First-principles data

paralaurionite (Pb(OH)Cl)
functional: r2SCAN+rVV10
energy above hull: 0.0 meV/atom
cohesive energy: 3.73 eV/atom
density: 6.25 g/cm³
formation energy with spin-orbit coupling: -1.253 eV/atom
observed: density = 6.05 g/cm³ (paralaurionite, 288 K); Pb(OH)Cl (laurionite, Pnma): formation enthalpy = -110.1 kcal/mol, or -1.194 eV/atom

rhombohedral NdOF, electron carriers
functional: DFT-HSE06
Seebeck coefficient at 600 K (doping 1e+18 per cm³): -706 μV/K
Seebeck coefficient at 600 K (doping 1e+19 per cm³): -507 μV/K
Seebeck coefficient at 600 K (doping 1e+20 per cm³): -309 μV/K
Seebeck coefficient at 600 K (doping 1e+21 per cm³): -115 μV/K

NaDyS2 (No. 166), hole transport
functional: r2SCAN with spin–orbit coupling
highest power factor over relaxation time (with a coefficient of at least 100 microvolt per K, 300 K): 14 ×10¹⁰ W/(m K² s)

BaSn3Te4 (No. 65), electron carriers
functional: HSE06 with spin–orbit coupling
Seebeck coefficient at 900 K (doping 1e+18 per cm³): -205 μV/K
Seebeck coefficient at 900 K (doping 1e+19 per cm³): -300 μV/K
Seebeck coefficient at 900 K (doping 1e+20 per cm³): -183 μV/K

rhombohedral CsGeBr3 (R3m)
functional: r2SCAN and r2SCAN+rVV10
largest Pockels coefficient: 47.0 pm/V
largest n3r: 536 pm/V
largest n3r over the permittivity along the field: 37.9 pm/V

Er2O2Se (No. 164)
functional: DFT-r2SCAN
mean phonon frequency (Er): 136 cm-1
mean phonon frequency (O): 421 cm-1
mean phonon frequency (Se): 158 cm-1

CuScSb2S5 (No. 36)
functional: r2SCAN with spin–orbit coupling
remark: The undoped crystal's own electrons and holes change the coefficient by 10 μV/K or more up to 10¹⁸ per cm³ at 900 K, and the second set's often at heavier doping and lower temperature too. Those values hang on the gap, and on giving electrons and holes the same relaxation time. r2SCAN usually makes a gap too narrow. HSE06 gives these bands a gap of 1.53 eV
undoped Seebeck coefficient with scattering by density of states (600 K): -770 μV/K
undoped Seebeck coefficient with scattering by density of states (900 K): -522 μV/K

La2Si3O9 (P63/m), electrons
functional: HSE06 with spin–orbit coupling
Seebeck coefficient at 600 K (doping 1e+18 per cm³): -637 μV/K
Seebeck coefficient at 600 K (doping 1e+19 per cm³): -439 μV/K
Seebeck coefficient at 600 K (doping 1e+20 per cm³): -250 μV/K
Seebeck coefficient at 600 K (doping 1e+21 per cm³): -96 μV/K

Ag2GeO3 (Cmc21)
functional: DFT-r2SCAN
remark: signs depend on the cell's orientation
piezoelectric stress coefficient (e15): -0.01 C/m²
piezoelectric stress coefficient (e24): 0.07 C/m²
piezoelectric stress coefficient (e31): 0.48 C/m²
piezoelectric stress coefficient (e32): -0.07 C/m²
piezoelectric stress coefficient (e33): -1.69 C/m²

HfSi2O6 (No. 15)
functional: DFT-r2SCAN
strongest Raman line: 167 cm-1
strongest Raman line percent of area: 15
strongest Raman line efficiency: 24 ×10⁻⁹ per cm per sr
total Raman efficiency: 150 ×10⁻⁹ per cm per sr
mean electronic permittivity: 2.93

BaSr2CaSb2O (No. 107)
functional: r2SCAN+rVV10 and r2SCAN
strongest Raman line: 100 cm-1
strongest Raman line percent of area: 22
strongest Raman line efficiency: 380 ×10⁻⁹ per cm per sr
total Raman efficiency: 1700 ×10⁻⁹ per cm per sr
mean electronic permittivity: 7.52

BaAg2SnSe2S2 (C2), at 300 K
functional: r2SCAN+rVV10
lattice thermal conductivity within one 100 nm grain (a): 0.48 W/(m K)
lattice thermal conductivity within one 100 nm grain (b): 0.43 W/(m K)
lattice thermal conductivity within one 100 nm grain (c): 0.65 W/(m K)